H interstitial defect in the vicinity of the orthorhombic Hf0.5Zr0.5O2(100)/a-SiO2 interface, interface 1, 2.3 Å deep in orthorhombic Hf0.5Zr0.5O2, binds 1 O when in charge state +1 and 1 Si when in charge state -1; DFT-r2SCAN (remark: one site in one model; its depth differs with its charge; the same calculation in HSE06 missed its lab check); (+1/-1) charge transition level above the VBM of orthorhombic Hf0.5Zr0.5O2 2.65 eV
H interstitial defect in the vicinity of the orthorhombic Hf0.5Zr0.5O2(100)/a-Al2O3 interface, distance to interface 1 = 1.4 Å, in a-Al2O3, CN(O) = 1 at q = +1, CN(Hf) = 1 and CN(Zr) = 1 at q = -1; TASK (remark: one site in one model; its depth differs with its charge; the same calculation in HSE06 missed its lab check); (+1/-1) charge transition level above the VBM of orthorhombic Hf0.5Zr0.5O2 3.70 eV